DFT results

With r²SCAN+rVV10 shifted to the HSE06 gap, we obtain for C20H10F2N2O2 (space group P-1) a threshold energy for direct absorption of 1 per micrometer of 3.82 eV, a calculated blueshift of the absorption onset from the bandgap of 0.07 eV, a threshold energy for direct absorption of 10 per micrometer of 3.84 eV, a direct-transition absorption coefficient α(589 nm) of 0.00 per μm and a limiting efficiency of a 0.5-micrometre-thick solar cell based on the direct absorption spectrum of 0.2 %. Calculations on Rb6InP3S14 (space group C2/c) with r²SCAN+rVV10 shifted to the HSE06 gap yield a threshold energy for direct absorption of 1 per micrometer of 3.13 eV, a calculated blueshift of the absorption onset from the bandgap of 0.07 eV, a threshold energy for direct absorption of 10 per micrometer of 4.15 eV, a direct-transition absorption coefficient α(589 nm) of 0.00 per μm and a limiting efficiency of a 0.5-micrometre-thick solar cell based on the direct absorption spectrum of 3.2 %.